Calculated properties

1. diffusion of Zn along the Cu(111)–β-Si3N4(0001) coincidence boundary, coincidence-site match of 9:1 surface cells, θ = 0°, Si3N4 strain -0.3%, -0.3%: r2SCAN (remark: this method missed its lab check; an idealized interface; may depend on the cell's width) minimum activation energy over directions, referenced to bulk diffusion -0.25 eV, lowest grain-boundary diffusion activation energy relative to bulk, including the segregation energy -0.37 eV
2. amorphous InZnO_x (In/Zn = 5/1), In atom (neighbours O at 2.08, 2.13, 2.18 and 2.24 Å; H at 1.80 Å; nearest metal Zn at 3.10 Å; 1.8 Å from the defect) at two interstitial H from a split H2 (charge 0; as one H on metal and a hydroxyl; the metals nearest to either H are In at 1.8 Å, Zn at 2.3 Å, In at 2.6 Å, In at 2.8 Å and In at 3.2 Å): r2SCAN ΔSCF (remark: not checked against measurements; a learned potential made the glass) In 3d core-level shift (CLS) from the mean In binding energy in the pristine film -0.43 eV
3. metathesis reaction InH2Cl + SiH4 → InH3 + SiH3Cl in the gas phase: ωB97X-D3(BJ) change in entropy from reactants to products at 298 K and 1 bar -0.8 J/(mol K), ZPE contribution to the enthalpy of reaction -2.9 kJ/mol
4. TiAl (P4/mmm), L10 structure, in tension along [100], other stresses relaxed: RPBE (remark: past the first instability in r2SCAN) true tensile stress at 15% strain 15.5 GPa, true tensile stress at 17.5% strain 16.2 GPa, true tensile stress at 18.8% strain 16.0 GPa
5. TS of the oxidative addition RhCl(CO)(g) + HF(g) → RhHClF(CO)(g), S = 0 pathway: ωB97X-D3(BJ) length of the breaking F–H bond 1.38 Å, Mayer bond index of the breaking F···H bond 0.28, Rh-F distance (forming bond) 2.03 Å, Rh–F Mayer bond order (forming bond) 0.47, Rh-H distance (forming bond) 1.56 Å, Rh–H Mayer bond order (forming bond) 0.66
6. [VO2(C2H5NO2)2(H2O)]⁺(aq), trigonal bipyramidal, singlet, ligand bound by 2 carboxyl O, protonated at amine N ×2; ligand, in any protonation state: glycinate: B3LYP-D4/C-PCM with no outer waters highest ν_harm 3783 cm-1
7. polar orthorhombic (Pca21) ZrO2 with La on 6.25% of the cation sites and Ta on 6.25% of the cation sites, polar-phase (001) in-plane lattice, ε_∥ = 0%, this phase in its lowest-energy epitaxial orientation, single quasirandom Zr28La2Ta2O64 supercell: PBEsol (remark: not checked against measurements) energy relative to the polar o-phase (Pca2_1) film 0.0 meV per formula unit
8. SrO-terminated tetragonal SrTiO3 (001), originally clean, after adsorbing 0.8 HCl per square nanometre, 1.21 nm² surface cell: r2SCAN+rVV10 (remark: from a provisional projection) mean ICOHP per H–O bond, added H with 1 O neighbours -9.42 eV, mean BO(H–O) by ICOBI, added H bonded to 1 O 0.73
9. a free-standing (011) film of 8 cation layers cut from polar orthorhombic (Pca21) ZrO2, polar axis c, with 1 HF taken up on each face per 38 Å² cell: PBEsol on r2SCAN+rVV10 geometries (remark: not checked against measurements; includes the effect of the field from its faces' net charge; the bare film is only metastable; it may have no barrier to the lower form; only metastable) adsorption energy per HF relative to the bare film (negative if favorable) -2.310 eV
10. 6-atom In nanocluster on the (101) face of α-cristobalite SiO2 carrying 2.4 Me3SiO groups/nm² and 2.4 OH groups/nm², most stable configuration found, no reaction with the surface: HSE06+D3(BJ)//r2SCAN+rVV10 (remark: the same calculation in r2SCAN+rVV10 missed its lab check; an atom lies within the surface; may include a change of the surface itself; includes the cost of raising sunken adatoms to the surface) energy gain per atom on clustering of isolated adatoms (positive if clustering is favourable) 0.84 eV
11. a-HfO2/a-InGaZnO4 stack, model's 2 O atoms bonded to two Hf and one In in the amorphous HfO2 in a stack: PBEsol on HSE06 geometries (remark: atoms' shifts narrowly missed their lab check; one small model of the interface) average initial-state oxygen 1s core-level binding energy shift with respect to the mean line position within the amorphous HfO2 -0.25 eV, minimum initial-state ΔBE(O 1s) vs. mean line in the a-HfO2 interior -0.44 eV, maximum initial-state O 1s core-level shift relative to the mean line inside the amorphous HfO2 -0.06 eV
12. zinc blende SiGe, Tc substituting for Si, atomically ordered alloy, global-minimum geometry for each charge state q: HSE06 (remark: not checked against measurements) relaxation volume for q = +1, E_F at the VBM 4.6 Å³, relaxation volume (charge state +1, electron reservoir at the CBM) 1.8 Å³, ∂E^f/∂ε_biax, (001) plane, tensile ε > 0, q = +1, E_F = VBM -31 meV/%, formation energy change per unit tensile strain under [110] uniaxial stress, q = +1, E_F at the valence band maximum -15 meV/%